DFT results

| crystal | system | method | remark | ¹¹⁵In nuclear quadrupole coupling constant (C_Q) [MHz] | quadrupole asymmetry parameter η |
|---|---|---|---|---|---|
| low-density non-crystalline InGaZnO4 (mass density 5.24 g/cm³) | In atom (bonded to 5 O at 2.11 to 2.29 Å), defect-free, melt-quenched sample 1 | r2SCAN | such values missed their lab check, which had only other elements; a learned potential made the glass | 359 | 0.29 |